When In3PdTiZr11 (P4mm, No. 99) is calculated with PBEsol, the mean density of states in a window of roughly ±0.4 eV centred on EF is 1.042 states/eV per atom.